Simulation summary

| crystal | space group | system | functional | E_form [eV] |
|---|---|---|---|---|
| Al2 B2 Mn3 | Cmmm, No. 65 | neutral Al-on-Mn antisite defect (6-fold site), supercell size: 35 atoms, reference: pure elements | GGA-PBEsol | 2.2 |